Computed values

MgSeO3·2H2O (P2_1/c), T = 300 K
functional: r2SCAN
phonon thermal conductivity (κ_ph): 2.9 W m⁻¹ K⁻¹
κ_L (isotopically pure): 2.9 W m⁻¹ K⁻¹
anharmonic phonon linewidth as a percentage of phonon frequency (weighted by heat capacity): 3.2

BCl2KO3Zn2 (R32), T = 300 K
functional: r2SCAN
phonon thermal conductivity (κ_ph): 1.5 W m⁻¹ K⁻¹
κ_L (isotopically pure): 1.5 W m⁻¹ K⁻¹
lattice thermal conductivity κ_L for 100 nm grains: 1.3 W m⁻¹ K⁻¹
lattice heat diffusivity: 0.95 mm²/s
anharmonic phonon linewidth as a percentage of phonon frequency (weighted by heat capacity): 3.9

BSeF (R3m), at 300 K
functional: r2SCAN+rVV10
phonon thermal conductivity (κ_ph): 17 W m⁻¹ K⁻¹
κ_L (isotopically pure): 17 W m⁻¹ K⁻¹
lattice thermal conductivity κ_L for 100 nm grains: 9.3 W m⁻¹ K⁻¹
lattice heat diffusivity: 8.7 mm²/s
anharmonic phonon linewidth as a percentage of phonon frequency (weighted by heat capacity): 1.1

CuF3 (Im-3), T = 300 K
functional: r2SCAN
phonon thermal conductivity (κ_ph): 8.0 W m⁻¹ K⁻¹
lattice thermal conductivity κ_L for 100 nm grains: 6.3 W m⁻¹ K⁻¹
lattice heat diffusivity: 2.8 mm²/s

Ni(VO)2(PO4)2·4H2O (I4/m), at 300 K
functional: r2SCAN+U
phonon thermal conductivity (κ_ph): 5.8 W m⁻¹ K⁻¹
κ_L (isotopically pure): 5.8 W m⁻¹ K⁻¹
lattice heat diffusivity: 2.4 mm²/s
anharmonic phonon linewidth as a percentage of phonon frequency (weighted by heat capacity): 2.0

KPuO2(CO3) (P63/mmc), at 300 K
functional: r2SCAN
phonon thermal conductivity (κ_ph): 2.7 W m⁻¹ K⁻¹
lattice thermal conductivity κ_L for 100 nm grains: 2.3 W m⁻¹ K⁻¹
lattice heat diffusivity: 1.3 mm²/s
anharmonic phonon linewidth as a percentage of phonon frequency (weighted by heat capacity): 2.7

Cl2O2U (Pnma), T = 300 K
functional: r2SCAN
phonon thermal conductivity (κ_ph): 1.8 W m⁻¹ K⁻¹
κ_L (isotopically pure): 1.9 W m⁻¹ K⁻¹
lattice thermal conductivity κ_L for 100 nm grains: 1.5 W m⁻¹ K⁻¹
lattice heat diffusivity: 1.1 mm²/s
anharmonic phonon linewidth as a percentage of phonon frequency (weighted by heat capacity): 2.4

SrBi2Al2O7 (R32), at 300 K
functional: r2SCAN
phonon thermal conductivity (κ_ph): 1.9 W m⁻¹ K⁻¹
κ_L (isotopically pure): 1.9 W m⁻¹ K⁻¹
lattice thermal conductivity κ_L for 100 nm grains: 1.6 W m⁻¹ K⁻¹
lattice heat diffusivity: 1.0 mm²/s
anharmonic phonon linewidth as a percentage of phonon frequency (weighted by heat capacity): 2.4

Sm2(CN2)3 (C2/m), at 600 K
functional: r2SCAN
κ_L,a: 3.0 W m⁻¹ K⁻¹
lattice contribution to the b-axis thermal conductivity: 3.6 W m⁻¹ K⁻¹
lattice thermal conductivity along the c axis: 6.2 W m⁻¹ K⁻¹

MnO6PtSn (P4_2nm), T = 300 K
functional: r2SCAN+U
phonon thermal conductivity (κ_ph): 21 W m⁻¹ K⁻¹
κ_L (isotopically pure): 21 W m⁻¹ K⁻¹
lattice thermal conductivity κ_L for 100 nm grains: 12 W m⁻¹ K⁻¹
lattice heat diffusivity: 7.5 mm²/s
ρc_v: 2.76 MJ/(m³ K)
anharmonic phonon linewidth as a percentage of phonon frequency (weighted by heat capacity): 0.72

Na2ZnB6O11 (C2/c), at 300 K
functional: r2SCAN
κ_L,a: 1.0 W m⁻¹ K⁻¹

barite (BaO4S), T = 300 K
functional: r2SCAN
phonon thermal conductivity (κ_ph): 1.1 W m⁻¹ K⁻¹
κ_L (isotopically pure): 1.1 W m⁻¹ K⁻¹
lattice thermal conductivity κ_L for 100 nm grains: 0.98 W m⁻¹ K⁻¹
lattice heat diffusivity: 0.56 mm²/s
anharmonic phonon linewidth as a percentage of phonon frequency (weighted by heat capacity): 4.0
measured: thermal conductivity 1.33 W/(m K) (barite, polycrystal, 298 K)

berlinite (AlPO4) (P3121), at 600 K
functional: r2SCAN
κ_L,a: 2.3 W m⁻¹ K⁻¹
lattice contribution to the b-axis thermal conductivity: 2.3 W m⁻¹ K⁻¹
lattice thermal conductivity along the c axis: 4.5 W m⁻¹ K⁻¹

KBe2B3O7 (C2/c), at 300 K
functional: r2SCAN
κ_L,a: 5.7 W m⁻¹ K⁻¹
lattice contribution to the b-axis thermal conductivity: 5.5 W m⁻¹ K⁻¹
lattice thermal conductivity along the c axis: 3.1 W m⁻¹ K⁻¹

Be2F5Rb (C2), T = 300 K
functional: r2SCAN
phonon thermal conductivity (κ_ph): 1.9 W m⁻¹ K⁻¹
κ_L (isotopically pure): 1.9 W m⁻¹ K⁻¹
lattice thermal conductivity κ_L for 100 nm grains: 1.8 W m⁻¹ K⁻¹
lattice heat diffusivity: 0.86 mm²/s
anharmonic phonon linewidth as a percentage of phonon frequency (weighted by heat capacity): 5.3

Ca3Al2Si3O12 (Ia-3d), at 600 K
functional: r2SCAN
phonon thermal conductivity (κ_ph): 5.6 W m⁻¹ K⁻¹
κ_L (isotopically pure): 5.6 W m⁻¹ K⁻¹
lattice thermal conductivity κ_L for 100 nm grains: 4.4 W m⁻¹ K⁻¹
lattice heat diffusivity: 1.6 mm²/s
ρc_v: 3.52 MJ/(m³ K)
anharmonic phonon linewidth as a percentage of phonon frequency (weighted by heat capacity): 2.2

HO5STm (P2_1/c), T = 600 K
functional: r2SCAN
lattice contribution to the b-axis thermal conductivity: 1.0 W m⁻¹ K⁻¹

beta-O5SV (Pnma), T = 300 K
functional: r2SCAN+U
κ_L,a: 4.5 W m⁻¹ K⁻¹
lattice contribution to the b-axis thermal conductivity: 5.7 W m⁻¹ K⁻¹
lattice thermal conductivity along the c axis: 2.8 W m⁻¹ K⁻¹

N2O6Pt (P2_1/c), T = 300 K
functional: r2SCAN+rVV10
κ_L,a: 2.1 W m⁻¹ K⁻¹
lattice contribution to the b-axis thermal conductivity: 4.3 W m⁻¹ K⁻¹
lattice thermal conductivity along the c axis: 6.5 W m⁻¹ K⁻¹

B12CaH12 (C2/c), T = 300 K
functional: r2SCAN
κ_L,a: 0.49 W m⁻¹ K⁻¹
lattice contribution to the b-axis thermal conductivity: 0.58 W m⁻¹ K⁻¹
lattice thermal conductivity along the c axis: 0.37 W m⁻¹ K⁻¹

B6BrCs3H12S4 (P6_3mc), T = 300 K
functional: r2SCAN
κ_L,a: 0.33 W m⁻¹ K⁻¹
lattice contribution to the b-axis thermal conductivity: 0.33 W m⁻¹ K⁻¹
lattice thermal conductivity along the c axis: 0.46 W m⁻¹ K⁻¹

LaMn3Cr4O12 (Im-3), at 600 K
functional: r2SCAN+U
phonon thermal conductivity (κ_ph): 8.0 W m⁻¹ K⁻¹
κ_L (isotopically pure): 8.0 W m⁻¹ K⁻¹
lattice thermal conductivity κ_L for 100 nm grains: 4.9 W m⁻¹ K⁻¹
lattice heat diffusivity: 2.1 mm²/s
ρc_v: 3.75 MJ/(m³ K)
anharmonic phonon linewidth as a percentage of phonon frequency (weighted by heat capacity): 2.2

gillespite-type CrO10Si4Sr, T = 300 K
functional: r2SCAN+U
κ_L,a: 2.2 W m⁻¹ K⁻¹
lattice contribution to the b-axis thermal conductivity: 2.2 W m⁻¹ K⁻¹
lattice thermal conductivity along the c axis: 1.0 W m⁻¹ K⁻¹

gamma-BaO6P2, T = 600 K
functional: r2SCAN
phonon thermal conductivity (κ_ph): 0.97 W m⁻¹ K⁻¹
κ_L (isotopically pure): 0.98 W m⁻¹ K⁻¹
lattice thermal conductivity κ_L for 100 nm grains: 0.94 W m⁻¹ K⁻¹
lattice heat diffusivity: 0.39 mm²/s
anharmonic phonon linewidth as a percentage of phonon frequency (weighted by heat capacity): 4.3